tetragonal MnNi$_3$Pt$_4$ (space group P4mm, #99) by DFT (PBE) -> atomic volume 14 Å³ per atom
orthorhombic FeNaO$_4$Sn (space group Pmc2$_1$, #26) by PBE+U -> atomic volume 12 Å³ per atom